Calculated properties

Formula & Space group & Case & Functional & Result \\
\hline
zinc-blende GaN & F-43m & -1.5% uniaxial strain along [111] & Tersoff (force field) & strain energy Es 2.569 meV/atom; σ (uniaxial, tension positive) -4.810 GPa \\
RuN2 & Pnnm & +4.5% uniaxial strain along [001], other dimensions held & PBEsol & strain energy Es 24.77 meV/atom; σ (uniaxial, tension positive) 18.99 GPa \\
orthorhombic Mg4YSc3Ir2 & No. 38 & -0.75% biaxial strain in the (010) plane & MS-B86bl & strain energy Es 0.607 meV/atom; mean biaxial stress (tension positive) -0.553 GPa \\
tetragonal W3Si4 & No. 139 & +1.12% shear strain between [110] and [001] & PET-OMat-S (machine-learned potential) & strain energy Es 0.999 meV/atom; shear stress component 2.081 GPa \\